When a lonsdaleite-type Sn(0001) slab (H-terminated 3.9 Å slab) is calculated with GGA-PBE, the distance between the slab's top and bottom atomic planes, not counting H is 0.834 Å and the smallest separation between two non-hydrogen atoms is 2.832 Å.
When a zinc blende OZn(110) slab (9.8 Å thick film) is calculated with PBE0@PBE, the conduction band minimum below the vacuum level is 4.5 eV. Experimentally, OZn (wurtzite, P63mc) has an electron affinity of 4.35 eV.
We ran GGA-PBE on Si₄TiV in Amm2 and found that its mean atomic volume is 14 Å^3/atom.
We ran r²SCAN on a HfN₂Ti₃(010) slab in Amm2 (6.9 Å thick film) and found that its vacuum work function is 3.6 eV.
When a two-dimensional (2D) nanosheet of BeS₂Sn in Cm (2-layer) is calculated with PET-OMAD-S+D3(BJ) (machine-learned potential), the cleavage energy is 0.7 J/m^2.
We ran GGA-PBE on a Zr_W center in χ-Co₃W (1/6 substitution) (remark: doubtful: the average over energy may be far from the value at the Fermi level itself, and can even change the other way) and found that its electronic DOS in a window of about ±0.4 eV centered on the Fermi energy is 0.861 states/eV per atom and its spin polarisation of the electronic states near the Fermi level is -12.89 %.
We ran WC on the (0001) surface of α-Zr in P63/mmc (7.7 Å film) and found that its electronic DOS in a window of about ±0.2 eV centered on the Fermi energy is 1.624 states/eV per atom.
When the (10-11) surface of PtNi2 in P-3m1 (8.5 Å film) is calculated with GGA-PBEsol, the vacuum work function is 5.2 eV.
When a B1 PbS(001) slab (14.8 Å thick film) is calculated with HSE, the calculated smallest direct gap is 1.239 eV. In experiments on bulk PbS (rocksalt, Fm-3m), the smallest direct gap is 0.41 eV (300 K).
We ran LDA on a NbP₂Ta(100) slab in Imm2 (9.9 Å thick film) (remark: doubtful: it includes the strain energy of another functional's geometry) and found that its γ_surf is 3.1 J/m^2.
When an Al₂Nb₃Ru₆Ti(101̄0) slab in P3̄m1 (3.8 Å thick film) is calculated with GGA-PBEsol, the nearest-neighbor distance averaged over all atoms is 2.462 Å, the slab thickness d between the centres of the outermost atoms is 2.450 Å and the shortest nearest-neighbor distance is 2.327 Å.
When an Al₅As₃P₂(100) slab in Imm2 (4.0 Å thick film) is calculated with PBE+D4, the ionization potential (IP) is 6.0 eV.
We ran MS2 on a rock salt ClCs(110) slab (14.6 Å thick film) (remark: doubtful: it includes the strain energy of another functional's geometry) and found that its γ_surf is 0.2 J/m^2.
When a W_Hf center (site 3 of 3) in C₂Hf₅N₃ in C2/m (20% W-doped) is calculated with GGA-PBEsol, the unit-cell parameter a is 10.55 Å, the unit cell dimension b is 3.193 Å, the lattice parameter c is 7.787 Å, the ⟨dNN⟩ (dopant site, 6-fold coordination) is 2.240 Å and the volume change per atom is -3.155 %.
We ran GGA-PBEsol on I₁₂K₈PbSn in P2/m and found that its formation energy is -1.4 eV atom⁻¹.
When GeSi₃W₂ in Amm2 is calculated with GGA-PBEsol, the electronic DOS in a window of about ±0.4 eV centered on the Fermi energy is 0.160 states/eV per atom.
We ran GGA-PBEsol on a (001)-cut slab of CoO (t ≈ 12 Å, outermost Co atoms replaced with Mn) and found that its calculated electronic band gap is 0.0 eV.
We ran r²SCAN on a Ru₂TaV(110) slab in P4/mmm (8.3 Å thick film) and found that its electronic DOS in a window of about ±0.2 eV centered on the Fermi energy is 1.019 states/eV per atom.
When Cd₃Hg₂MgTe₈Zn₂ in C2 is calculated with PET-OMat-S+D3(BJ) (machine-learned potential), the K0 is 41 GPa.
We ran rev-vdW-DF2 on a sheet of Sn2SSe in Amm2 (4 layers) (remark: doubtful) and found that its electron band mass is 0.09 mₑ.
When an IrNbSi(001) slab in Pnma (7.3 Å thick film) is calculated with r²SCAN, the vacuum work function is 4.5 eV.
We ran GGA-PBEsol on a Ni_Si center in CeRu₂Si₂ in I4/mmm (10% Ni-doped) and found that its unit-cell parameter a is 4.144 Å, its lattice parameter c is 9.555 Å, its ⟨dNN⟩ (dopant site, 5-fold coordination) is 2.423 Å and its volume change per atom is -0.960 %.
We ran PET-OMat-S (machine-learned potential) on Ag₂BrCl₃Li₂ in R3m and found that its lowest zone-center optical phonon frequency (negative if imaginary) is -45.18 cm⁻¹.
When defect chalcopyrite CdIn₂Te₄ is calculated with r²SCAN, the unit-cell parameter a is 6.363 Å and the lattice parameter c is 12.58 Å. Experimentally, CdIn2Te4 (I-4) has a = 6.19 Å.
When a neutral Se vacancy (site 2 of 2) in Mn6TeSe5 in R32 (24-atom cell) is calculated with AM05 (remark: doubtful), the M_tot per cell is 0.126 μ_B and the highest spin magnetic moment among all atomic sites is 4.133 μ_B.
When As₂Ga₅P₂Sb in I4̄m2 is calculated with PET-OMat-S (machine-learned potential), the elastic stiffness coefficient c44 is 48.49 GPa, the Poisson's ratio νH in the Hill approximation is 0.236, the empirical-model Hv is 5.842 GPa, the longitudinal wave speed cL in a polycrystal is 4.845 km s⁻¹, the polycrystalline shear wave velocity is 2.847 km s⁻¹ and the Debye temperature (elastic) is 326.9 K.
We ran PET-OMat-S (machine-learned potential) on AlAs₂B in P4̄m2 and found that its K0 is 90 GPa.
We ran r²SCAN on an AlAs₃In₂(100) slab in I4̄m2 (10.5 Å thick film) and found that its conduction band minimum below the vacuum level is 4.1 eV.
When a Sc_Ta center (site 3 of 3) in C₆Ta₅Zr in P3̄m1 (6.67% Sc-doped) is calculated with r²SCAN, the electronic DOS in a window of about ±0.4 eV centered on the Fermi energy is 0.274 states/eV per atom.
We ran revPBE on an Ag₂Au(101̄1) slab in P3̄m1 (9.6 Å thick film) and found that its electronic DOS in a window of about ±0.2 eV centered on the Fermi energy is 0.302 states/eV per atom.
We ran LDA (VWN) on FeNi₆Pt in Fm3̄m and found that its electronic DOS in a window of about ±0.4 eV centered on the Fermi energy is 1.236 states/eV per atom, its spin polarisation of the electronic states near the Fermi level is -49.31 % and its highest spin magnetic moment among all atomic sites is 2.931 μ_B.
When AlGa₃InN₅ in P2/m is calculated with AM05 (remark: doubtful: it includes the strain energy of another functional's geometry), the formation energy is -0.3 eV atom⁻¹.